DFT results

| crystal | space group | system | functional | remark | E_surf [J/m2] |
|---|---|---|---|---|---|
| orthorhombic W3Mo2 | Fmmm, #69 | (010) face, d_slab = 4.5 Å | optB88-vdW | doubtful: it includes the strain energy of another functional's geometry | 3.11 |
| rhombohedral Ba2NiCu | R3m, #160 | (11-20) face, d_slab = 4.3 Å | r²SCAN | - | 0.52 |
| orthorhombic Ti3MoCo2Si3 | Amm2, #38 | (010) face, d_slab = 21.5 Å | r2SCAN+rVV10 | - | 3.01 |
| hexagonal YH3O3 | - | (0001) face, d_slab = 8.7 Å | GGA-PBEsol | - | 0.72 |
| rhombohedral BaNiGe2 | R-3m, #166 | (11-20) face, d_slab = 8.1 Å | r²SCAN | - | 0.72 |
| Ni8Cu | I4/mmm | (110) surface, 5.2 Å film | r²SCAN | - | 2.57 |
| trigonal YPd2ZnGa2 | P-3m1, #164 | (10-10) face, d_slab = 11.0 Å | r2SCAN+SOC | doubtful: it includes the strain energy of another functional's geometry | 1.58 |
| orthorhombic TiMoAl2 | Imm2, #44 | (010) face, d_slab = 12.6 Å | r2SCAN+SOC | - | 1.98 |
| Mg2Y3Au3Zn | Amm2 | (010) surface, 19.5 Å film | BEEF-vdW | doubtful: it includes the strain energy of another functional's geometry | 1.28 |
| monoclinic In2AlAs2Sb | Cm, #8 | (010) face, d_slab = 6.5 Å | LDA | doubtful: it includes the strain energy of another functional's geometry | 0.68 |
| monoclinic Ba3LaS4 | P2/c, #13 | (110) face, d_slab = 11.1 Å | vdW-DF2 | doubtful: it includes the strain energy of another functional's geometry | 0.71 |
| Rh5Pd | P4/mmm | (110) surface, 7.6 Å film | vdW-DF | doubtful: it includes the strain energy of another functional's geometry | 2.07 |
| Y6Rh5Ga | Immm | (001) surface, 7.2 Å film | HSE | doubtful: it includes the strain energy of another functional's geometry | 1.31 |
| tetragonal ZrCd | P4/nmm, #129 | (001) face, d_slab = 8.9 Å | GGA-PBEsol | - | 2.32 |
| monoclinic Ag4Zn | C2/m, #12 | (110) face, d_slab = 10.2 Å | HSEsol | doubtful: it includes the strain energy of another functional's geometry | 1.21 |
| hexagonal Cu6InSn | P-6m2, #187 | (11-20) face, d_slab = 13.6 Å | r²SCAN | - | 1.13 |
| monoclinic MgPb3S3Se | Cm, #8 | (010) face, d_slab = 10.2 Å | MACE-MPA-0 (machine-learned potential) | - | 0.29 |
| monoclinic Li3Ba2NbN4 | C2/c, #15 | (001) face, d_slab = 9.6 Å | HSE | - | 0.88 |
| orthorhombic TaIr5 | Cmmm, #65 | (010) face, d_slab = 5.8 Å | r²SCAN | - | 2.81 |
| rhombohedral In2Ga2N3As | R3m, #160 | (11-20) face, d_slab = 3.5 Å | GGA-PBEsol | - | 0.68 |
| rhombohedral Cd5S3Te2 | R3m, #160 | (11-20) face, d_slab = 6.4 Å | PET-MAD-S 1.6 (machine-learned potential) | - | 0.34 |
| In6GaSn2 | C2/m | (100) surface, 12.4 Å film | GGA-PBEsol | - | 0.53 |
| Ca4O3F2 | C2/m | (110) surface, 12.6 Å film | vdW-DF3-opt1 | doubtful: it includes the strain energy of another functional's geometry | 1.58 |
| UCdO4 | Cmmm | (010) surface, 10.6 Å film | HSE | - | 0.35 |
| monoclinic LaY5As6 | C2/m, #12 | (010) face, d_slab = 18.5 Å | optB88-vdW | doubtful: it includes the strain energy of another functional's geometry | 1.56 |
| CrB-type ScGa | - | (100) face, d_slab = 15.8 Å | r2SCAN+SOC | - | 1.65 |
| ZrNbO4 | C2/m | (001) surface, 19.2 Å film | MACE-MPA-0 (machine-learned potential) | - | 0.52 |
| RuCo2PtAl4 | R-3m | (11-20) surface, 10.3 Å film | MACE-MPA-0 (machine-learned potential) | - | 1.78 |
| tetragonal NiCu8 | I4/mmm, #139 | (001) face, d_slab = 7.1 Å | r2SCAN+rVV10 | - | 2.16 |
| U2Pt2In | P4/mbm | (100) surface, 7.7 Å film | GGA-PBEsol | not the ground state | 1.83 |
| rhombohedral AuGaS2 | R-3m, #166 | (11-20) face, d_slab = 3.6 Å | r2SCAN+D3(BJ) | - | 0.27 |
| tetragonal Ta4Ru3Al | P4/mmm, #123 | (110) face, d_slab = 10.6 Å | PET-OMAD-S (machine-learned potential) | - | 2.36 |